When an extra K atom in amorphous Ni55W45 (relaxed from the largest voids, mean over sites) is calculated with r²SCAN (remark: not checked against measurements; a learned potential made the glass), the solution energy relative to bulk K is 5.51 eV.
When the reaction O-SiMe2Cl* + H2O → O-SiMe2(OH)* + HCl (co-reactant's ligand exchange; following O-H* + SiMe2Cl2 → O-SiMe2Cl* + HCl; the grafted Si is bonded to one O of the surface) on OH-terminated amorphous SiO2 (4.1 OH nm⁻²) (simulation box cross-sectional area: 1.45 nm2) is calculated with r2SCAN+rVV10 (remark: one patch of a glass that a learned potential made; charges from the smooth valence density), the Bader charge QB (reacting Si, TS) is 2.92 e and the Bader charge QB (reacting Cl, TS) is -0.75 e.
We ran optB88-vdW//rev-vdW-DF2 on the reaction ZrCp2Cl2(g) + 9/2 SiH2I2(g) → ZrSi2(s) + 2 CpH(g) + 3/2 SiI4(g) + SiCl2(g) + 2 H2(g) + 3 HI(g) (remark: this method missed its lab check, putting depositions too far uphill) and found that its reaction energy (electronic) is 5.30 eV, its reaction free energy at 200 °C with each gas at 1 bar is 2.80 eV, its reaction free energy at 300 °C with each gas at 1 bar is 2.33 eV and its reaction free energy at 400 °C with each gas at 1 bar is 1.85 eV.
When an In atom (bonded to 6 O at 2.08 to 2.50 Å) in amorphous 3:2:1 indium-gallium-zinc oxide (quenched, defect-free, sample ID 6) is calculated with HSE06 on r2SCAN geometries (remark: such values missed their lab check, which had only other elements; a learned potential made the glass), the indium-115 quadrupolar coupling C_Q is 264 MHz.
When Ca+Ti co-substituted Al0.67Sc0.33N in the zinc blende structure (cation site fractions: Ca 2.08%, Ti 2.08%) (fully relaxed, single Al30Sc16TiCaN48 SQS) is calculated with HSE06 on r2SCAN+rVV10 geometries (remark: not checked against measurements), the VBM position with the wurtzite VBM as zero, anion-aligned is 0.33 eV and the CBO with respect to the wurtzite phase (anion-aligned, positive if higher than in wurtzite) is -0.50 eV.
We ran r²SCAN on a copper dopant on a silicon site in zincblende Si0.5Ge0.5 (alloy with ordered site occupancy, spin-only moment 0 μ_B at charge state -1, 1 μ_B at charge state -2) (remark: the spin is unsure; such values missed their lab check) and found that its relaxation energy in charge state -1, from the equilibrium geometry of charge state -2 is 0.05 eV, its SHR in charge state -1, from the geometry of charge state -2 is 3.5, its effective vibrational quantum ħΩ at charge -1 along the generalized coordinate Q between charge states -1 and -2 is 14 meV, its relaxation energy in charge state -2, from the equilibrium geometry of charge state -1 is 0.06 eV, its SHR in charge state -2, from the geometry of charge state -1 is 3.9 and its effective vibrational quantum ħΩ at charge -2 along the generalized coordinate Q between charge states -1 and -2 is 15 meV.
When RhF6 on C2H5-precovered Rh(111) (5.0 C2H5/nm²) (slab area 1.01 × 10⁻¹⁴ cm² per cell) is calculated with rev-vdW-DF2 (remark: this method missed its lab check on clean surfaces), the adsorption energy (negative values indicate binding) is -4.64 eV and the weakening of adsorption relative to the clean surface (positive if weaker) is -0.56 eV.
When Sb on N's site in wurtzite AlN in P63mc (charge +1, spin 1/2, about C3v symmetry, nucleus: N with 4 Al at 1.87 to 1.90 Å, 3.07 Å from the atom with the most spin, mean of 3 alike) is calculated with DD-PBE0 on HSE06 geometries, the isotropic ¹⁴N hfcc is 13.0 MHz, the dipolar hyperfine coupling T of ¹⁴N (A∥ = A_iso + 2T) is 3.92 MHz, the ¹⁴N quadrupole coupling constant e²qQ/h is 0.41 MHz and the integrated spin magnetization in the atom's Voronoi volume is 0.076 electrons.
When substitutional potassium in silicon-I (uncharged, unpaired electrons: 1, K shifted off its ideal site) is calculated with PBEsol (partly with r2SCAN force constants) + T-matrix and Boltzmann transport (remark: the same calculation in r2SCAN missed its lab check; leaves out scattering by the defect's spin or reorientation; from a small supercell, whose images affect the defect strongly; rough, as an atom is too loosely held to be harmonic; rough, as it relaxed to another structure than r2SCAN's; that move may be an artifact of one k-point; sensitive to a small gap between the defect's levels), the lattice contribution to the thermal conductivity at 300 K with 1 × 10¹⁷ defects per cm³ is 129 W/(m K), the κL at 300 K with 1 × 10¹⁸ defects/cm³ is 118 W/(m K), the 300 K lattice thermal conductivity at a defect density of 1E19 cm-3 is 86.6 W/(m K) and the lattice thermal conductivity at 300 K for a defect concentration of 1 × 10²⁰ cm⁻³ is 38.3 W/(m K).
We ran HSE on the aluminum-zinc pair (Al_Ga–Zn_Ga) in wurtzite gallium nitride (charge 0, spin 1/2, about C1 symmetry, nucleus: Ga with 4 N at 1.93 to 1.96 Å, 1.95 Å from the atom with the most spin, the 2nd highest in isotropic coupling's size of 3 such) and found that its ⁶⁹Ga nuclear quadrupole coupling eQV_zz/h is 13.1 MHz, its asymmetry of the EFG tensor is 0.42, its integrated spin magnetization in the atom's Voronoi volume is -0.006 electrons, its site-projected net spin of s character (PAW sphere) is -0.005 electrons, its PAW-sphere p spin population of the atom is -0.008 electrons and its d-orbital spin population in the atom's PAW sphere is 0.008 electrons.
When C on O's site next to Sc on Hf's site in HfO2 in Pca21 (charge 0, spin 1/2, on the O site with 3 Hf at a mean 2.10 Å, about C1 symmetry, nucleus: O with 3 Hf at 2.04 to 2.12 Å, 2.65 Å from the atom with the most spin) is calculated with DD-PBE0 on HSE06 geometries (remark: this charge is never the stable one; the electron may be partly the host's own), the ¹⁷O isotropic hyperfine coupling constant is -10.3 MHz, the anisotropic part b of the ¹⁷O hyperfine interaction (A∥ = a_iso + 2b) is -4.12 MHz, the ¹⁷O NQCC is 1.74 MHz and the integrated spin magnetization in the atom's Voronoi volume is 0.029 electrons.
When an O atom (bonded to 3 Ga at 1.81 to 2.08 Å) in amorphous 1:4:1 indium-gallium-zinc oxide (quenched, defect-free, sample ID 4) is calculated with r²SCAN (remark: such values missed their lab check; a learned potential made the glass), the nuclear quadrupole coupling constant C_Q of ¹⁷O is 5.23 MHz and the asymmetry ηQ of the quadrupole coupling tensor is 0.83.
We ran r2SCAN ΔSCF on r2SCAN+rVV10 geometries on a Cl atom (bonded to Nb; Cl-Nb 2.37 Å) of intact adsorbed NbCl5 on clean α-Al2O3(0001) surface (at a coverage of 0.73/nm²) (remark: its lab check passed, but had no case like this; at best metastable, as a reacted form is lower; less sure, as electrons probably drifted into a level that the hole pulls down) and found that its Cl 2p3/2 core-level binding energy (CLBE, from the surface's pre-adsorption vacuum level, aligned to one measured peak) is 203.35 eV.
When Ge-site-doped SiGe (F-43m) with 3.7×10²⁰ Cd atoms per cm³ (1.56% of that sublattice) (long-range-ordered alloy, regularly spaced neutral dopants, constrained to the pristine r2SCAN cell, no SO coupling) is calculated with TASK on r2SCAN geometries (remark: not checked against measurements; its carriers are neither clearly free nor bound), the total spin moment per impurity is 0.36 μ_B, the μ(Cd) is 0.04 μ_B and the spin magnetic moment on the atoms coordinating Cd is 0.07 μ_B.
When a cobalt dopant on a hafnium site in hafnium silicate (HfSiO4) in I4_1/amd, #141 (charge -2, spin 3/2, about Cs symmetry, nucleus: O with 1 Si at 1.60 Å, 1 Co at 2.05 Å and 1 Hf at 2.16 Å, 2.05 Å from the atom with the most spin) is calculated with PBEsol on HSE06 geometries, the ¹⁷O isotropic hyperfine coupling constant is -19.4 MHz, the anisotropic part b of the ¹⁷O hyperfine interaction (A∥ = a_iso + 2b) is -2.69 MHz and the integrated spin magnetization in the atom's Voronoi volume is 0.045 electrons.
When a freestanding [110]-oriented nanowire, 2 nm in diameter, of molybdenum disilicide (MoSi2) in I4/mmm, #139 (106 atoms per unit cell, composition Mo36Si70, T = 300 K, transport along the wire axis) is calculated with r²SCAN (remark: not checked against measurements; magnetic here, unlike the bulk, perhaps spuriously; functionals differ widely on its moments; its moments gain little, and may vanish with more k-points; the k-mesh may miscount a channel), the ballistic electrical conductance for a chemical potential shift of -0.2 eV is 8.03 G₀, the ballistic electrical conductance for a chemical potential shift of -0.1 eV is 9.19 G₀, the ballistic electrical conductance for a chemical potential shift of +0.1 eV is 10.0 G₀ and the ballistic electrical conductance for a chemical potential shift of +0.2 eV is 11.7 G₀.